Within rev-vdW-DF2, Hf on the Zr site (site 1 of 2) in NiSiZr in Imm2 (1 out of 8) (remark: doubtful: it includes the strain energy of another functional's geometry) is found to have a substitution energy of 0.14 eV.